First-principles data

Task: estimate the harmonic transition-state theory on rev-vdW-DF2 result for O elimination from adsorbed MoO2(acac)2, giving MoO(acac)2* and O*, on Mo(110) at an H precoverage of 4.6 nm⁻² (1.75 nm² cell, acac: acetylacetonate) (remark: this method missed its lab check on clean surfaces' barriers; may be too fast, as any rise to the separated fragments isn't counted).
Answer: log10 of the reactive uptake coefficient at 300 °C, excluding site blocking by the layer 0.0